Q: What does DFT-r2SCAN give for Ti₃B₂ [P4/mbm, no. 127]?
A: The Ti c-axis RMS displacement at 298 K is 0.061 Å, the r.m.s. amplitude of thermal vibration of Ti transverse to the c-axis at T = 298 K is 0.059 Å, the B c-axis RMS displacement at 298 K is 0.072 Å and the r.m.s. amplitude of thermal vibration of B transverse to the c-axis at T = 298 K is 0.068 Å.

Q: What does r2SCAN+U give for monoclinic FeNbO₄ [P2/c, no. 13]?
A: The RMS atomic displacement (O, a axis, 298 K) is 0.074 Å, the O rms displacement from equilibrium along b, ⟨u_b²⟩^(1/2), at 298 K is 0.075 Å and the O c-axis RMS displacement at 298 K is 0.072 Å.